First-principles data

formula & symmetry & functional & elastic constant (C44) [GPa] & elastic constant (C55) [GPa] & elastic constant (C66) [GPa] \\
\hline
Zr4IrZn3 & Pmmm & r2SCAN & 22.8 & 67.3 & 70.6 \\